First-principles data

r2SCAN on HSE06 geometries run on GaN, (Cd_{Ga} + F_{N}) complex, charge 0, spin 1/2, about C1 symmetry, nucleus: Cd with 3 N at 2.15 to 2.18 Å and 1 F at 2.36 Å, part of the defect, 3.13 Å from the atom with the most spin (remark: this charge is never the stable one) finished: N↑ − N↓ in the atom's Voronoi cell = 0.103 electrons
PBEsol on HSE06 geometries run on wurtzite AlN (P63mc), Ge on Al's site next to S on N's site, charge -1, spin 1/2, about Cs symmetry, nucleus: S with 3 Al at 2.18 to 2.20 Å and 1 Ge at 2.52 Å, part of the defect, 2.52 Å from the atom with the most spin finished: N↑ − N↓ in the atom's Voronoi cell = 0.126 electrons
DD-PBE0 on HSE06 geometries run on monoclinic HfO2 (P21/c), Lu on Hf's site next to Si on Hf's site, charge 0, spin 1/2, about C1 symmetry, nucleus: Hf with 7 O at 2.05 to 2.23 Å, 2.16 Å from the atom with the most spin (remark: a lower, rearranged state exists) finished: N↑ − N↓ in the atom's Voronoi cell = -0.004 electrons
PBEsol on HSE06 geometries run on ordered Hf₀.₅Zr₀.₅O₂ (Pc), (C_{O} + Ti_{Hf}) complex, polar orthorhombic phase, Hf and Zr in alternate (001) planes, charge -1, spin 1/2, on the O site with 2 Hf and 1 Zr at a mean 2.11 Å, about C1 symmetry, nucleus: Zr with 6 O at 2.03 to 2.32 Å and 1 C at 2.27 Å, 2.27 Å from the atom with the most spin (remark: this charge is never the stable one) finished: N↑ − N↓ in the atom's Voronoi cell = 0.015 electrons
HSE06 run on hexagonal La₂O₃ (P3̄m1), (F_{O} + Ge_{La}) complex, charge +1, spin 1/2, on the O site with 6 La at a mean 2.73 Å, about Cs symmetry, nucleus: La with 6 O at 2.33 to 2.69 Å and 1 F at 2.69 Å, 3.97 Å from the atom with the most spin, mean of 2 alike (remark: this charge is never the stable one) finished: N↑ − N↓ in the atom's Voronoi cell = 0.005 electrons, p-projected spin magnetization within the atom's PAW sphere = 0.001 electrons, d-orbital spin population in the atom's PAW sphere = 0.002 electrons, N_f↑ − N_f↓ in the atom's PAW sphere = 0.001 electrons
HSE06 run on 4H-SiC (P6₃mc), (Si_{C} + Ti_{Si}) complex, 4H polytype, charge +3, spin 1/2, on the quasi-cubic site of C and the quasi-cubic site of Si, about Cs symmetry, nucleus: Si with 3 C at 1.78 to 1.88 Å and 1 Ti at 2.25 Å, 2.25 Å from the atom with the most spin (remark: the ground state is unsure) finished: N↑ − N↓ in the atom's Voronoi cell = -0.018 electrons, s-orbital spin population in the atom's PAW sphere = -0.002 electrons, p-projected spin magnetization within the atom's PAW sphere = -0.011 electrons
DD-PBE0 on HSE06 geometries run on InP, (Si_{In} + Hᵢ) complex, charge +1, spin 1/2, about C3v symmetry, nucleus: In with 4 P at 2.54 to 2.59 Å, 6.86 Å from the atom with the most spin, mean of 3 alike (remark: this charge is never the stable one) finished: N↑ − N↓ in the atom's Voronoi cell = 0.018 electrons
r2SCAN on HSE06 geometries run on C (Fd3̄m), (Be_{C} + V_{C}) complex, charge -2, spin 1, about C3v symmetry, nucleus: C with 4 C at 1.51 to 1.55 Å, 1.51 Å from the atom with the most spin, mean of 6 alike finished: N↑ − N↓ in the atom's Voronoi cell = 0.001 electrons